Simulation summary

compound & symmetry & case & functional & remark & total spin magnetic moment of the cell [μ_B] & maximum local spin moment [μ_B] \\
\hline
TaNbV$_{2}$O$_{10}$ & Pm, monoclinic & substitutional nitrogen impurity at the oxygen site (site 10 of 10), 5% N substitution & r²SCAN & - & 1 & 0.529 \\
Rb$_{2}$SBr$_{3}$I$_{3}$ & R3m, rhombohedral & substitutional strontium impurity at the rubidium site (site 1 of 2), 25% Sr substitution & PBEsol & doubtful & 0.111 & 0.030 \\
LaB$_{2}$O$_{4}$Cl & P$\bar{1}$, triclinic & substitutional nitrogen impurity at the oxygen site (site 3 of 4), 1-in-16 replacement & PBE & - & 1 & 0.899 \\
TiSiC2 & P3m1 & Ta substituting for Ti (site 1 of 3), 1 in 9 & PBE & - & 1 & 0.081 \\
InAlN$_{2}$ & I$\bar{4}$2d, tetragonal & substitutional mercury impurity at the aluminum site, 1-in-10 replacement & TPSS & - & 1 & 0.118 \\
Si3H & - & Sb substituting for Si (site 2 of 3) in a sheet, 1 in 24 & PBE & doubtful & 0.330 & 0.008 \\
La$_{2}$SiO$_{5}$ & P2$_{1}$/c, monoclinic & substitutional antimony impurity at the silicon site, 1-in-4 replacement & PBEsol & - & 1 & 0.231 \\
RbBF$_{4}$ & Cmcm, orthorhombic & substitutional zinc impurity at the boron site, 1-in-6 replacement & PBEsol & - & 1 & 0.256 \\
CaZrNb2O8 & C2 & neutral Nb vacancy (site 1 of 2), 24-atom cell & MS2 & - & 5 & 0.889 \\
Bi2OSe2 & - & neutral Bi vacancy (4-fold site) in a sheet, 20-atom cell & PBE & doubtful: the moment doesn't fit the electron count, so bands are partly filled on this k-mesh & 0.752 & 0.192 \\
YSc2InN4 & R3m & neutral Y vacancy, 32-atom cell & BLYP & doubtful & 0.461 & 0.183 \\
MoSn$_{3}$O$_{8}$ & Cmmm, orthorhombic & substitutional phosphorus impurity at the oxygen site (site 1 of 3), 6.25% P substitution & HSE06 & - & 1.053 & 0.359 \\